Crystal & System & Functional & Remark & Quadrupole coupling C_Q of ⁷¹Ga [MHz] & Field-gradient asymmetry η \\
\hline
amorphous InGaZnO4 (cooled at 270 K/ps) & Ga atom (bonded to 4 O; 2.54 Å from the defect) at interstitial H (charge -1; as a hydroxyl; nearest metals Ga at 2.5 Å, Zn at 2.6 Å, Zn at 2.7 Å, In at 2.7 Å and Zn at 2.8 Å) & r²SCAN & such values missed their lab check; a learned potential made the glass; it may ionize in a larger cell; metals trap two of the electrons, and in HSE06 such forms are almost never as stable as charge +1; includes a lasting rearrangement of the glass & 22.0 & 0.76 \\